Calculated properties

At the WC level, the (11-20) surface of InAlBAs3 (space group P3m1) (7.9 Å film) shows an electron affinity (EA) of 4.15 eV.